Calculations on the (001) surface of ThPt2 (I4/mmm) (7.2 Å film) with PET-MAD-S 1.6 (machine-learned potential) yield a surface energy of 1.17 J/m2.

Calculations on a neutral As-site vacancy (site 2 of 3) in In<sub>5</sub>AlAs<sub>3</sub>Sb<sub>3</sub> (P3m1) (calculated in a cell of 36 atoms) with DFT (r2SCAN) yield a calculated gap between filled and empty levels of 0.000 eV.

Calculations on an ultrathin sheet of ScI<sub>3</sub> (R-3) (1L nanosheet) with HSE06+D3 yield an ionization energy of 6.92 eV.

With DFT (PBEsol), we obtain for a (110) slab of MnCo<sub>5</sub> (P4/mmm) (thickness t = 10.3 Å) (remark: doubtful) a mean distance to the nearest neighbour of 2.408 Å, a distance between the film's outermost nuclei of 8.962 Å and a shortest distance between two atoms of 2.381 Å.

With r²SCAN+D3(BJ), we obtain for a sheet of SrCaI4 (P2/m) (2 layers) an ionization energy of 7.02 eV.

With DFT (PBEsol), we obtain for a (001) slab of Pd<sub>2</sub>Al (Pnma) (thickness t = 7.8 Å) a surface energy of 1.90 J/m2.

Calculations on a (010) slab of ordered Ta<sub>0.5</sub>Nb<sub>0.5</sub>NiAl<sub>2</sub> (Cm) (thickness t = 7.5 Å) with r²SCAN+rVV10 yield a work function of 4.28 eV.

Calculations on a Se atom occupying a N lattice site in Zr<sub>3</sub>TiN (R-3m) (sublattice concentration 1/7) with DFT-LDA (remark: doubtful: it includes the strain energy of another functional's geometry) yield a substitution energy of 4.05 eV.

With PET-OMat-S (machine-learned potential), we obtain for a (110) slab of TiCoNiCu (P4mm) (thickness t = 4.2 Å) a surface energy of 1.79 J/m2.

With DFT (r2SCAN), we obtain for a (110) slab of Ba<sub>2</sub>SrMg (P4/mmm) (thickness t = 18.3 Å) a mean distance to the nearest neighbour of 3.821 Å, a distance between the film's outermost nuclei of 15.65 Å and a shortest distance between two atoms of 3.608 Å.

With hybrid DFT (HSE06), we obtain for a Hf atom occupying a La lattice site (3-fold site) in La<sub>5</sub>Ru<sub>2</sub>Zn (Fmmm) (sublattice concentration 1/20) (remark: doubtful: it includes the strain energy of another functional's geometry) a substitution energy of 0.59 eV.

Calculations on a neutral Cu interstitial in LaAuS2 (Pbcm) (32-atom cell, from the pure elements) with r²SCAN+D3(BJ)-ATM yield a defect formation energy of 1.59 eV.